With PET-OMAD-S (machine-learned potential), we obtain for MoReSi (space group P-62m) an elastic constant C44 of 91.43 GPa, an isotropic Poisson ratio (VRH) of 0.363, an aggregate compressional wave velocity VP of 5.505 km/s, an isotropic aggregate VS of 2.551 km/s and a Debye temperature from elastic wave velocities of 355.4 K.
Calculations on V4Mo (space group R-3m) (at 16 GPa) with HSE06 yield an electronic density of states near the Fermi level (within about 0.2 eV) of 0.910 states/eV per atom.